Formula  Space group  System  Functional  Bader charge of the Ag atom in charge state +1 [e]  Bader charge of the Ag atom in charge state -1 [e]
boron carbide (B4C)  No. 8  interstitial Ag (Ag_i)  r2SCAN  0.27  0.35